First-principles data

Within r²SCAN+rVV10, K8PaO6 [R-3] is found to have an interband ε2 (0.5 eV) of 0.00, an interband ε2 (0.75 eV) of 0.00, an interband ε2 (1 eV) of 0.05, an interband ε2 (1.25 eV) of 0.22, an interband ε2 (1.5 eV) of 0.17 and an interband ε2 (2 eV) of 0.35. Within r²SCAN, Ag7Au5 [C2/m] is found to have an interband ε2 (3 eV) of 4.8 and an interband ε2 (5 eV) of 3.9. ScHfZnAl [F-43m] was studied in r²SCAN, where its interband ε2 (0.5 eV) equals 30, its interband ε2 (0.75 eV) equals 27, its interband ε2 (1 eV) equals 35, its interband ε2 (1.25 eV) equals 34, its interband ε2 (1.5 eV) equals 30 and its interband ε2 (2 eV) equals 24. Within r²SCAN, YRhCu4 [F-43m] is found to have an interband ε2 (3 eV) of 9.6 and an interband ε2 (5 eV) of 7.7.